Simulation summary

Al2AsNO8 [P222]
functional: SevenNet-0+D3(BJ) (machine-learned potential)
formation energy: -1.30 eV per atom

GeSi2S6 [C222]
functional: MACE-MPA-0 (machine-learned potential)
formation energy: -0.30 eV per atom

TiTa2NbC4 [P2/m]
functional: PBE
remark: doubtful: it includes the strain energy of another functional's geometry
formation energy: -0.78 eV per atom

CdZnO2 [P3m1]
functional: PBEsol
formation energy: -1.19 eV per atom

InB4As5 [R3m]
functional: PET-OMat-S (machine-learned potential)
remark: doubtful: it includes the strain energy of another functional's geometry
formation energy: 0.09 eV per atom

V3NiP2 [Pm]
functional: PBE
formation energy: -0.78 eV per atom

ScAlO3 [R3c]
functional: revPBE
remark: doubtful: it includes the strain energy of another functional's geometry
formation energy: -3.01 eV per atom

Ge2Cd2SeTe3 [Pmmm]
functional: r2SCAN
formation energy: -0.22 eV per atom

Sn3Ge5 [Pm]
functional: r2SCAN
formation energy: 0.10 eV per atom

Al2PAs [R3m]
functional: WC
formation energy: -0.53 eV per atom

TaNbO5 [Pm]
functional: RPBE
remark: doubtful: it includes the strain energy of another functional's geometry
formation energy: -2.64 eV per atom

CrFePt2Cd2 [R3m]
functional: PET-OMat-S (machine-learned potential)
remark: not the ground state
formation energy: 0.24 eV per atom